Computed values

r²SCAN on HSE06 geometries run on monoclinic HfO2 [P21/c, no. 14], Sr substitutional on Hf complexed with a Nb substitutional on Hf (SrHf–NbHf), charge -2, spin 1/2, about C1 symmetry, nucleus: Hf with 7 O at 2.05 to 2.24 Å, 3.39 Å from the atom with the most spin (remark: hardly checked against measurements for such a metal; the isotropic part lacks core polarization) finished: isotropic component of the ¹⁷⁷Hf hyperfine tensor = 15.7 MHz, dipolar ¹⁷⁷Hf hyperfine coupling constant T (A∥ = a_iso + 2T) = 0.24 MHz
PBEsol on HSE06 geometries run on ordered Hf0.5Zr0.5O2 [Pc, no. 7], W substitutional on Hf complexed with a N substitutional on O (WHf–NO), polar orthorhombic phase, Hf and Zr in alternate (001) planes, charge -1, spin 1, on the O site with 2 Hf and 2 Zr at a mean 2.19 Å, about C1 symmetry, nucleus: Hf with 7 O at 2.05 to 2.27 Å, 3.53 Å from the atom with the most spin (remark: hardly checked against measurements for such a metal; the isotropic part lacks core polarization) finished: isotropic component of the ¹⁷⁷Hf hyperfine tensor = 4.78 MHz, dipolar ¹⁷⁷Hf hyperfine coupling constant T (A∥ = a_iso + 2T) = 0.34 MHz